Calculated properties

formula  space group  system  method  surface formation energy [J m-2]
CaMg3Zn  P21/m  (10-1) facet  r2SCAN  0.8